First-principles data

* NbCuO₃ in No. 148: PBEsol formation enthalpy -2.0 eV/atom
* AlRh₅ in No. 123: HSE06 (remark: doubtful: it includes the strain energy of another functional's geometry) formation enthalpy -0.4 eV/atom
* Y₂CF₂ in No. 164: PBEsol formation enthalpy -2.5 eV/atom
* AlCuTi in No. 187: r2SCAN-L (remark: doubtful: it includes the strain energy of another functional's geometry) formation enthalpy -0.3 eV/atom
* Cu₂HPS₄ in No. 1: WC (remark: doubtful: it includes the strain energy of another functional's geometry) formation enthalpy -0.3 eV/atom
* Ni₃Sc₂Si in No. 194: r²SCAN formation enthalpy -0.7 eV/atom
* Pd₂Sr₂Ba in No. 36: r2SCAN+D3(BJ)-ATM formation enthalpy -0.5 eV/atom
* IrWO₄ in No. 65: rev-vdW-DF2 (remark: doubtful: it includes the strain energy of another functional's geometry) formation enthalpy -1.5 eV/atom
* CsRbLi2Mo2O8 in P3: PBEsol formation enthalpy -2.2 eV/atom
* Ga₂PdSr in No. 166: PBEsol formation enthalpy -0.6 eV/atom
* SnGe2SiTe2S6 in P1: MACE-MPA-0+D3(BJ) (machine-learned potential) formation enthalpy -0.4 eV/atom
* Np₃YSb₄ in No. 221: PBEsol formation enthalpy -0.3 eV/atom